Calculated properties

K4BeAs2 (R-3m) | r2SCAN+rVV10 | magnetic moment 0.00 μB per atom
KTlO2 (R-3m) | DFT-HSE06 | magnetic moment 0.00 μB per atom
Hg₂MgCe (No. 225) | DFT-r2SCAN (remark: the magnetic order is undecided) | magnetic moment 0.26 μB per atom
delta′-Al₃Li | DFT-r2SCAN | magnetic moment 0.00 μB per atom
monoclinic NaSbS2 (C2/c) | r2SCAN+rVV10 | magnetic moment 0.00 μB per atom
RhH₂ (No. 225) | DFT-r2SCAN | magnetic moment 0.00 μB per atom
β-HfNCl | r2SCAN+D4 | magnetic moment 0.00 μB per atom
BeTaB (No. 187) | DFT-r2SCAN | magnetic moment 0.00 μB per atom